Computed values

ScMg2N (R-3m, No. 166), with the lattice vectors of Mg2InN / BEEF-vdW / elastic constant C44: 19.79 GPa / Poisson's ratio (Hill average): 0.305 / longitudinal speed of sound in a polycrystal: 6.341 km/s / transverse speed of sound in a polycrystal: 3.361 km/s / elastic Debye temperature: 430.4 K
Sn4GaCu3Sr2 (P-4m2, No. 115), with the lattice vectors of Sr2Ag3GaSn4 / r²SCAN / mean distance to the nearest neighbour: 2.938 Å / mean distance from the Cu site to its first shell of neighbours: 2.805 Å
Z phase (CrNbN), uniaxial [110] strain of +1% / LDA / calculated band gap: 0.00 eV
Ni2ZrGe (P63/mmc, No. 194), (0001) biaxial strain, ε = +0.8% / PBEsol / volume: 14.2 Å³ per atom
TaSeS (R-3m, No. 166) / HSE06+D3(BJ) / calculated band gap: 0.00 eV; vs observed: TaSeS (phase not stated): band gap = 0 eV (a metal, no gap)
AlNiBa2 (R3m, No. 160) / PBEsol / density of states within about 0.2 eV of the Fermi level: 1.075 states/eV per atom / mean Fermi velocity: 2.965 10⁵ m/s
FeMn2Si (P4/mmm, No. 123) / PBEsol / density of states within about 0.2 eV of the Fermi level: 0.708 states/eV per atom / mean Fermi velocity: 2.403 10⁵ m/s / spin polarisation near the Fermi level: 22.23 % / largest spin moment on one atom: 1.909 μB / magnetocrystalline anisotropy (positive for an easy axis): 0.034 meV/atom / magnetocrystalline anisotropy per volume (positive for an easy axis): 0.486 MJ/m³
Mo6HfP4 (P-6m2, No. 187) / vdW-DF3-opt1 / volume: 14.6 Å³ per atom